Calculations on FeMg$_2$TaO$_6$ (space group Fm-3m, cubic) with GGA-PBE (remark: doubtful: it includes the strain energy of another functional's geometry) yield a heat of formation of -2.0 eV per atom.
Calculations on Cu$_2$CdZnO$_4$ (space group Cm, monoclinic) with GGA-PBE yield a heat of formation of -0.7 eV per atom.
Calculations on PtPdSn$_8$ (space group C222, orthorhombic) with SCAN yield a N(E) within ~0.2 eV of E$_F$ of 0.328 states/eV per atom.
With GGA-PBE, we obtain for WVO$_4$ (space group Cmmm, orthorhombic) (+1% biaxial strain in the (010) plane) an a of 6.711 Å, a b of 6.826 Å, a unit cell dimension c of 2.890 Å, a ρ$_{calc}$ of 7.494 g/cm^3, an average nearest-neighbor distance of 1.974 Å and a shortest center-to-vertex distance in the O coordination polyhedron of 1.955 Å.
Calculations on Ag (space group Im-3m, cubic) with SevenNet-0 (machine-learned potential) yield an E − E$_{hcp}$ of 28.62 meV per atom.
With GGA-PBEsol, we obtain for InGa$_2$Al$_3$P$_6$ (space group Cm, monoclinic) (-0.8% uniaxial strain along [001]) a theoretical minimum vertical band gap of 1.598 eV.
Calculations on hexagonal InGaO$_3$ (-1% biaxial strain in the (0001) plane) with mBJ yield an electron effective mass of 0.32 m₀.
With PBE+U, we obtain for a 2D slab of ordered W$_{0.5}$Mo$_{0.5}$Te$_2$ a wavenumber of the lowest-lying optical phonon at the Brillouin zone centre (negative if imaginary) of 66.72 cm^-1.